DFT results

1. Ir3Ge7-type molybdenum antimonide, +2% axial strain in the [001] direction: PET-OMat-S (machine-learned potential) energy relative to the unstrained cell 3.437 meV/atom, uniaxial stress, positive in tension 2.436 GPa